1. Y2Co3AlGe4 (space group P-4m2), Ga substituting for Al, 1 in 4: DFT (PBEsol) energy of substitution 0.28 eV
2. In2VFCl4 (space group P4/mmm): DFT (r2SCAN) DOS within ~0.4 eV of E_F 0.352 states/eV per atom, near-E_F spin polarization 94.14 %, largest atomic spin magnetic moment 1.968 μ_B
3. AlHf₄P (space group P4/mcc), (101) face, 8.2 Å thick: DFT (PBEsol) DOS within ~0.2 eV of E_F 0.839 states/eV per atom
4. CuKFCl₂ (space group I4/mcm), (100) face, 3.5 Å thick: DFT (LDA) (remark: doubtful: it includes the strain energy of another functional's geometry) surface energy γ 0.36 J m-2
5. Ga5PAs3Sb (space group R3m): PET-OMat-S (machine-learned potential) lowest optical phonon frequency at Γ (imaginary shown as negative) 38.29 cm⁻¹
6. AlAu₂ (space group Pnma): DFT (PBEsol) DOS within ~0.4 eV of E_F 0.225 states/eV per atom
7. Ir₄YSr (space group F4̄3m), point defect Lu_{Y}, 1 out of 4: DFT (r2SCAN) unit-cell edge length a 7.604 Å, average bond length at the dopant site (16 nearest neighbors) 3.170 Å, relative variation of the volume per atom -0.348 %
8. Cu₂Rh (space group P3̄m1), point defect Ag_{Rh}, 1 out of 9: DFT (PBEsol) DOS within ~0.4 eV of E_F 0.710 states/eV per atom
9. Ag2Cu2Al3 (space group R3m): hybrid DFT (HSE06) DOS within ~0.4 eV of E_F 0.221 states/eV per atom
10. gamma-Nb₄N₃: rMS-RPBEl DOS within ~0.4 eV of E_F 0.393 states/eV per atom
11. Al₂Nb₃ZrC₂ (space group P3m1), (112̄0) face, 4.7 Å thick: optB88-vdW DOS within ~0.2 eV of E_F 0.709 states/eV per atom
12. La4Zn2O (space group I4/mmm), (001) surface, 21.8 Å film: hybrid DFT (HSE06) DOS within ~0.2 eV of E_F 0.522 states/eV per atom
13. CeBaN₂ (space group P6₃/mmc), (112̄0) face, 3.6 Å thick: hybrid DFT (HSE06) CBM depth below vacuum 1.03 eV
14. In₂Au₅ (space group C2/c): HISS DOS within ~0.4 eV of E_F 0.231 states/eV per atom
15. IrFeB (space group Fdd2), (010) face, 9.7 Å thick: DFT (r2SCAN) surface energy γ 1.97 J m-2
16. Mo₄TaSe₁₀ (space group P1): PET-OMat-S (machine-learned potential) (remark: doubtful: it includes the strain energy of another functional's geometry) formation energy -0.70 eV/atom
17. ZrLa₂O₅ (space group Cmcm), point defect Y_{La}, 1 out of 8: SCAN+rVV10 theoretical largest E_g near the Fermi energy 3.975 eV, theoretical HOMO-LUMO energy gap ΔE_HL 3.975 eV
18. potassium difluorophosphate (space group Pnma), point defect V_{P}⁰, 24-site supercell, all Δμ = 0 relative to the elemental phases: DFT (r2SCAN) defect formation energy 10.68 eV
19. Sn₃Pt₂ (space group P6₃/mmc), point defect Pb_{Pt}, Pb doping level: 25%: DFT (LDA) DOS within ~0.4 eV of E_F 0.389 states/eV per atom
20. TaNb11, (001) film, about 15 Å thick, with Cr for the outermost Nb: DFT (r2SCAN) DOS within ~0.2 eV of E_F 1.138 states/eV per atom, near-E_F spin polarization 6.90 %, largest atomic spin magnetic moment 3.170 μ_B
21. CrTi₄C₂N₃ (space group R3m), point defect F_{N} (site 1 of 3), 1 out of 12: DFT (r2SCAN) energy of substitution -0.53 eV
22. BiLa₃O (space group R3̄m), point defect H_{O}, 1 out of 9: DFT (PBEsol) DOS within ~0.4 eV of E_F 1.041 states/eV per atom
23. AuAgCu₄Y₆ (space group I4/mmm): vdW-DF2 volume 23.4 Å³ per atom
24. Sc4BiAs2 (space group P21/m), neutral Sc vacancy (8-fold site), 28-atom cell: r2SCAN+D3(BJ) DOS within ~0.4 eV of E_F 0.608 states/eV per atom